{"compound": "amorphous SiCN:H with a hydrogen content of 39 at.% (simulation cell Si36N22C28H54)", "system": "reaction Si-H + NH3 → Si-NH2 + H2 of one molecule with one Si-H bond, attack at Si bearing 2 H, 1 N and 1 C, leaving H attached to 1 Si, at one 1.5 Å bond selected for a low-energy TS", "method": "PBE0-D3(BJ) on r2SCAN+rVV10 geometries", "remark": "the glass is a bond-switching model; the highest of 2 saddles", "computed zone-center band gap of the transition-state supercell [eV]": 5.09}
{"compound": "Mo(321) with adsorbed Mo(CH3NCH2)(N(CH3)2)", "method": "r2SCAN+rVV10//rev-vdW-DF2", "remark": "the same calculation in rev-vdW-DF2 missed its lab check", "reaction energy to form it from solid molybdenum and gaseous CH4, NH3 and H2 [eV]": 1.51}
{"compound": "non-polar orthorhombic (Pbcn) HfO2 with Zr on 50% of the cation sites, with the dopants filling adjacent cation planes in turn, normal to the polar phase's c axis", "system": "Hf16Zr16O64 cell at its equilibrium lattice parameters", "method": "HSE06 on r2SCAN+rVV10 geometries", "remark": "not checked against measurements", "energy difference from the polar Pca2_1 phase, E − E(Pca2_1) [meV per formula unit]": 19.3}
{"compound": "adsorbate-free Cu(111)", "system": "reaction ZnEt2 → ZnEt* + Et* (dissociative adsorption), lateral cell area of 0.88 nm²", "method": "r2SCAN+rVV10", "ΔE_ZPE of adsorption, prior to reaction [eV]": -0.04, "ZPE contribution to the overall reaction energy, from the separated reactants to the product [eV]": -0.03}
{"compound": "oxidative attack by aqueous peroxyacetic acid on the Ge–H bond of the Ge model cluster GeH(GeH3)(OH)-H", "system": "extra explicit H2O: 3, etchant: 1 mol/L, mechanism: one-step oxidation", "method": "ωB97M-V/SMD//B3LYP-D4", "remark": "this method missed its lab check; probably too high, as this functional overestimates saddles with a long O-O bond", "GTS − ΣG(isolated reactants) (25 °C, Ge-O and H-O formed, Ge-H and O-O cleaved, 2 H transferred) [kJ mol⁻¹]": 124.2}
{"compound": "amorphous In-Ga-Zn oxide (In:Ga:Zn = 1:1:4)", "system": "O atom (bonded to 1 Ga and 3 Zn; 3.40 Å from the defect) at interstitial H (charge +1; as a hydroxyl; nearest metals Zn at 2.4 Å, Zn at 2.4 Å, Zn at 2.5 Å, Zn at 2.7 Å and Zn at 2.8 Å)", "method": "LAK on r2SCAN geometries", "remark": "such values missed their lab check; a learned potential made the glass", "¹⁷O C_Q [MHz]": -3.77}
{"compound": "amorphous In-Ga-Zn-O (In:Ga:Zn = 3:1:2)", "system": "O atom (bonded to 2 In and 2 Zn; 2.70 Å from the defect) at interstitial H (charge -1; as H on metal; nearest metals In at 1.7 Å, Zn at 2.4 Å, Zn at 2.4 Å, Zn at 2.5 Å and In at 2.8 Å)", "method": "HSE06 on r2SCAN geometries", "remark": "such values missed their lab check; a learned potential made the glass; usually not the lowest form at this charge", "¹⁷O C_Q [MHz]": -2.37}
{"compound": "orthorhombic ScCd7", "space_group": "Cmcm", "system": "r2SCAN-optimized geometry with lattice parameters a < c < b", "method": "r²SCAN", "average Fermi velocity [×10⁵ m/s]": 6.69}
{"compound": "two-atom system of uncharged Cl and Ca in free space", "system": "for the lowest-energy unrestricted determinant found", "method": "scalar-relativistic r2SCAN", "spin-squared expectation value ⟨S²⟩ at 1 Å": 3.75, "spin-squared expectation value ⟨S²⟩ at 1.1 Å": 0.76, "spin-squared expectation value ⟨S²⟩ at 1.2 Å": 0.76, "spin-squared expectation value ⟨S²⟩ at 1.3 Å": 0.77, "spin-squared expectation value ⟨S²⟩ at 1.4 Å": 0.75, "spin-squared expectation value ⟨S²⟩ at 1.5 Å": 0.75}
{"compound": "the reaction CH2* → CH* + H* on Ru/Si-terminated CsCl-type RuSi(110)", "method": "r2SCAN+rVV10//rev-vdW-DF2", "remark": "the same calculation in rev-vdW-DF2 missed its lab check", "forward activation barrier from the adsorbed reactant [eV]": 0.29}
{"compound": "heavily arsenic-doped Si3Ge (P-4m2) with 12.5% germanium-site substitution (1.5×10²¹ cm⁻³)", "system": "ordered-alloy model without spin-orbit coupling, periodic arrangement of neutral dopant atoms, undoped bulk r2SCAN cell dimensions", "method": "r²SCAN", "remark": "not checked against measurements", "energy of the conduction valley at 0.33 of the way from Γ to Z relative to the band edge (undoped host) [eV]": 0.189, "change on doping in the energy of the conduction valley at 0.33 of the way from Γ to Z relative to the band edge [eV]": 0.094}
{"compound": "two-atom system of uncharged Nb and Tl in free space", "system": "CM-frame energies, classical scattering off the repulsive wall of the lowest electronic state found", "method": "scalar-relativistic MP2", "remark": "not checked against measurements", "momentum-transport cross section for collisions at 100 eV [Å²]": 5.62}